Simulation summary

## Ta2Ni9Cu(001) (space group C2/m, monoclinic), spin-restricted
DFT (r2SCAN) results
surface energy: 2.15 J/m²

## N2S3O (space group Cc), (131) surface
r2SCAN+rVV10 results
surface energy: 0.19 J/m²

## ZrS3(001) (space group P2_1/m, monoclinic)
r2SCAN+rVV10 results
surface energy: 0.17 J/m²

## Na2CdSnS4 (space group I-4), (100) surface
r2SCAN+rVV10 results
surface energy: 0.51 J/m²

## ErCu3S3(11-26) (space group R-3, rhombohedral)
DFT (r2SCAN) results
surface energy: 0.54 J/m²

## Rb2Zn3SiP4(010) (space group C222, orthorhombic)
r2SCAN+rVV10 results
remark: may be polar
surface energy: 1.00 J/m²

## Y2SnTe(10-17) (space group R-3m, rhombohedral)
DFT (r2SCAN) results
surface energy: 0.74 J/m²

## Sr2Cu2ZnO2S2(103) (space group I4/mmm, tetragonal)
r2SCAN+rVV10 results
surface energy: 0.93 J/m²

## NiCr2Te4(111) (space group Fd-3m, cubic)
DFT (r2SCAN) results
surface energy: 0.46 J/m²

## Y4Ge3(100) (space group I-43d, cubic)
DFT (r2SCAN) results
surface energy: 1.27 J/m²

## Ba3SrZn2W2O12(01-18) (space group R3m, rhombohedral)
DFT (r2SCAN) results
surface energy: 1.01 J/m²

## Hg2CdS3 (space group Cc), (101) surface
DFT (r2SCAN) results
surface energy: 0.32 J/m²

## Tl2CdGeTe4 (space group I-42m), (110) surface
DFT (r2SCAN) results
remark: may be polar
surface energy: 0.40 J/m²

## Fe5B2(11-3) (space group C2/c, monoclinic)
DFT (r2SCAN) results
surface energy: 2.68 J/m²

## Hf6C(0001) (space group P-3m1, trigonal)
DFT (r2SCAN) results
surface energy: 1.92 J/m²

## Zn2SiO4-III(310) (space group Pnma, orthorhombic)
DFT (r2SCAN) results
surface energy: 0.91 J/m²

## AgInSnS4(211) (space group Imma, orthorhombic)
r2SCAN+rVV10 results
surface energy: 0.61 J/m²

## RbMnTe2 (space group I-4m2), (110) surface
DFT (r2SCAN) results
surface energy: 0.04 J/m²

## tau4-FeAl3Si2(010) (space group Pbcn, orthorhombic), spin-restricted
DFT (r2SCAN) results
surface energy: 1.50 J/m²

## BeGa2Te4(110) (space group I-4, tetragonal)
DFT (r2SCAN) results
remark: may be polar
surface energy: 0.44 J/m²

## KLuZnTe3 (space group Cmcm), (010) surface
r2SCAN+rVV10 results
surface energy: 0.29 J/m²

## LaNiCuSn2(100) (space group P4/nmm, tetragonal), spin-restricted
DFT (r2SCAN) results
surface energy: 1.14 J/m²

## NbIr2 (space group I41/amd), (118) surface
DFT (r2SCAN) results
surface energy: 2.75 J/m²

## La2Sn3Bi3 (space group Pmmm), (001) surface
r2SCAN+rVV10 results
surface energy: 0.58 J/m²